Calculated properties

compound	symmetry	system	theory	remark	zero phonon line (hole capture at charge 0) [eV]	relaxation energy (hole capture at charge 0) [eV]	mean phonon energy (hole capture at charge 0) [meV]	lower bound on the Huang Rhys factor (hole capture at charge 0)	classical barrier to nonradiative capture (hole capture at charge 0) [eV]	emission width at 300 K (hole capture at charge 0) [eV]
h-BN	P63/mmc	interstitial Fe	r2SCAN+rVV10 with HSE06 band edges	a lower state may be missing	2.99	0.38	119	3.2	4.46	0.51